According to an optimally tuned hybrid (PBE-based), KNbO$_{3}$ (potassium metaniobate) [Amm2] has a tuned share of exact exchange at short range of 21.9 % and a spread of the Wannier function that it's tuned on of 1.24 Å². According to r2SCAN+rVV10, ZrH$_{2}$Si$_{2}$O$_{5}$ [C2] has a volume of 16 Å³/atom. At the PBE level, GdPt$_{2}$ [Fd$\bar{3}$m] shows a bulk modulus of 158 GPa. At the r2SCAN level, CsNaSiF$_{6}$ [P4/nmm] shows an energy of formation of -3.3 eV/atom. According to r2SCAN, LiEuOs$_{4}$P$_{4}$ [P4/mmm] has a density of 10.59 g/cm³, an energy above competing phases of 19 meV/atom, a cohesive energy of 5.61 eV/atom and a states at Fermi level of 0.36 per eV per atom. At the r2SCAN+U level, Ca$_{2}$CoFeO$_{6}$ [R$\bar{3}$] shows a net moment of 0.7 μB/atom. At the r2SCAN level, LuTaN [P4/nmm] shows a volume of 15 Å³/atom. At the r2SCAN+rVV10 level, Cs$_{5}$At$_{4}$Cl [Amm2] (without spin polarization) shows a volume of 48 Å³/atom. At the r2SCAN level, LiEu$_{2}$N [P$\bar{3}$m1] shows a net moment of 0.0 μB/atom. According to r2SCAN+U+rVV10, Be2MnO3 [Cc] has an energy of formation of -2.6 eV/atom. According to r2SCAN+U fit to orders, MnFeF$_{5}$ [C222$_{1}$] (transition: Néel) has a Curie-Weiss temperature by the fit to orders of -372 K, a magnon bandwidth by the fit to orders of 39 meV and a magnon speed by the fit to orders of 11.6 km/s. At the r2SCAN level, Hf3Pb2C2 [R-3m] shows a net moment of 0.0 μB/atom. At the PBE level, Na5LiO2Te [P4/mmm] shows an energy of formation of -1.1 eV/atom. At the r2SCAN level, Na$_{2}$SiSe$_{3}$ [Cc] shows a volume of 26 Å³/atom. At the r2SCAN level, LiCuGe [P$\bar{6}$m2] (without spin polarization) shows a density of 5.58 g/cm³, a cohesive energy of 3.31 eV/atom and a states at Fermi level of 0.26 per eV per atom. At the r2SCAN+rVV10 level, LiLuI$_{4}$ [P2/c] shows a volume of 36 Å³/atom. At the r2SCAN level, orthorhombic LVOP shows a net moment of 0.0 μB/atom. At the r2SCAN level, Na5PuO6 [C2/m] shows a density of 4.95 g/cm³, an energy above competing phases of -79 meV/atom and a cohesive energy of 4.30 eV/atom. At the r2SCAN level, KSiBO4 [C2] shows an energy of formation of -2.7 eV/atom. According to r2SCAN, Li4BaTe3 [P4/mmm] has a volume of 27 Å³/atom. According to HSEsol, Cs2SnF6 [P-3m1] has an energy of formation of -2.9 eV/atom. According to PBE, KTlF4 [I41/a] has a net moment of 0.0 μB/atom. At the r2SCAN+rVV10 level, B$_{4}$Se$_{5}$S [P2$_{1}$/m] shows a net moment of 0.0 μB/atom. According to r2SCAN, HfPtZnGa$_{4}$ [P4/mmm] has a volume of 17 Å³/atom.